Computed values

Ru₂HfGe₂ (I4/mmm, no. 139) was studied in GGA-PBEsol, where its elastic constant C33 equals 301.2 GPa, its elastic constant C44 equals 42.56 GPa, its Poisson's ratio (Hill average) equals 0.368, its longitudinal speed of sound in a polycrystal equals 4.942 km/s, its transverse speed of sound in a polycrystal equals 2.261 km/s and its elastic Debye temperature equals 299.7 K.

Sc₃Os₃Ge₂Si (P6̄2m, no. 189) was studied in GGA-PBEsol, where its elastic constant C33 equals 239.4 GPa, its elastic constant C44 equals 139.2 GPa, its Poisson's ratio (Hill average) equals 0.245, its longitudinal speed of sound in a polycrystal equals 5.667 km/s, its transverse speed of sound in a polycrystal equals 3.292 km/s and its elastic Debye temperature equals 437.2 K.

Within LDA, CsPbIrH6 (P3m1) is found to have an elastic constant C33 of 32.66 GPa, an elastic constant C44 of 10.07 GPa, a Poisson's ratio (Hill average) of 0.276, a longitudinal speed of sound in a polycrystal of 2.459 km/s, a transverse speed of sound in a polycrystal of 1.367 km/s and an elastic Debye temperature of 187.1 K.

Mg₄AuCu₃ (P4/mmm, no. 123) was studied in GGA-PBEsol, where its elastic constant C33 equals 85.07 GPa, its elastic constant C44 equals 66.34 GPa, its Poisson's ratio (Hill average) equals 0.349, its longitudinal speed of sound in a polycrystal equals 4.268 km/s, its transverse speed of sound in a polycrystal equals 2.057 km/s and its elastic Debye temperature equals 275.4 K.

Rb₆OTe₂ (P3̄m1, no. 164) was studied in GGA-PBEsol, where its elastic constant C33 equals 26.12 GPa, its elastic constant C44 equals 8.42 GPa, its Poisson's ratio (Hill average) equals 0.253, its longitudinal speed of sound in a polycrystal equals 2.659 km/s, its transverse speed of sound in a polycrystal equals 1.529 km/s and its elastic Debye temperature equals 152.9 K.

NbW₄MoC₆ (P6̄m2, no. 187) was studied in GGA-PBEsol, where its elastic constant C33 equals 924.9 GPa, its elastic constant C44 equals 259.0 GPa, its Poisson's ratio (Hill average) equals 0.227, its longitudinal speed of sound in a polycrystal equals 7.365 km/s, its transverse speed of sound in a polycrystal equals 4.379 km/s and its elastic Debye temperature equals 660.9 K.

Bi2PbSnO6 (R-3) was studied in GGA-PBEsol, where its elastic constant C33 equals 104.2 GPa, its elastic constant C44 equals 33.01 GPa, its Poisson's ratio (Hill average) equals 0.291, its longitudinal speed of sound in a polycrystal equals 3.655 km/s, its transverse speed of sound in a polycrystal equals 1.983 km/s and its elastic Debye temperature equals 260.1 K.

Ca₂IrAgC (P4/mmm, no. 123) was studied in HSE, where its elastic constant C33 equals 424.6 GPa, its elastic constant C44 equals 24.02 GPa, its Poisson's ratio (Hill average) equals 0.265, its longitudinal speed of sound in a polycrystal equals 4.638 km/s, its transverse speed of sound in a polycrystal equals 2.625 km/s and its elastic Debye temperature equals 317.8 K.

Cs₂RbBr₃ (P3̄m1, no. 164) was studied in GGA-PBEsol, where its elastic constant C33 equals 17.69 GPa, its elastic constant C44 equals 10.18 GPa, its Poisson's ratio (Hill average) equals 0.297, its longitudinal speed of sound in a polycrystal equals 2.389 km/s, its transverse speed of sound in a polycrystal equals 1.283 km/s and its elastic Debye temperature equals 120.4 K.

YNiSi (P63/mmc) was studied in r²SCAN, where its elastic constant C33 equals 125.5 GPa, its elastic constant C44 equals 54.44 GPa, its Poisson's ratio (Hill average) equals 0.325, its longitudinal speed of sound in a polycrystal equals 5.681 km/s, its transverse speed of sound in a polycrystal equals 2.892 km/s and its elastic Debye temperature equals 367.1 K.

In4AlP2As3 (R3m) was studied in GGA-PBEsol, where its elastic constant C33 equals 118.7 GPa, its elastic constant C44 equals 27.13 GPa, its Poisson's ratio (Hill average) equals 0.288, its Vickers hardness (empirical estimate) equals 4.673 GPa, its longitudinal speed of sound in a polycrystal equals 4.584 km/s and its transverse speed of sound in a polycrystal equals 2.501 km/s.

Within r²SCAN, Ca2Au2AsBi (P3m1) is found to have an elastic constant C33 of 42.47 GPa, an elastic constant C44 of 25.87 GPa, a Poisson's ratio (Hill average) of 0.296, a longitudinal speed of sound in a polycrystal of 3.094 km/s, a transverse speed of sound in a polycrystal of 1.666 km/s and an elastic Debye temperature of 191.0 K.

Ti₆P (P3̄1m, no. 162) was studied in GGA-PBEsol, where its elastic constant C33 equals 181.7 GPa, its elastic constant C44 equals 59.02 GPa, its Poisson's ratio (Hill average) equals 0.286, its longitudinal speed of sound in a polycrystal equals 6.467 km/s, its transverse speed of sound in a polycrystal equals 3.538 km/s and its elastic Debye temperature equals 455.6 K.

Within GGA-PBEsol, Ba3Hf2SnO9 (P-3m1) is found to have an elastic constant C33 of 287.8 GPa, an elastic constant C44 of 106.5 GPa, a Poisson's ratio (Hill average) of 0.246, a longitudinal speed of sound in a polycrystal of 6.098 km/s, a transverse speed of sound in a polycrystal of 3.541 km/s and an elastic Debye temperature of 482.8 K.

InGa₂B₂Bi₅ (R3m, no. 160) was studied in GGA-PBEsol, where its elastic constant C33 equals 97.06 GPa, its elastic constant C44 equals 20.37 GPa, its Poisson's ratio (Hill average) equals 0.313, its longitudinal speed of sound in a polycrystal equals 3.139 km/s, its transverse speed of sound in a polycrystal equals 1.637 km/s and its elastic Debye temperature equals 179.2 K.

Within GGA-PBEsol, LiCu2BiS4 (I-42m) is found to have an elastic constant C33 of 75.58 GPa, an elastic constant C44 of 14.58 GPa, a highest zone-centre vibration of the computed cell of 419.7 cm⁻¹, an energy of mixing from Cu3BiS4 and Li3BiS4 in the I-42m structure of 6.246 meV/atom, a Poisson's ratio (Hill average) of 0.376 and a longitudinal speed of sound in a polycrystal of 3.953 km/s.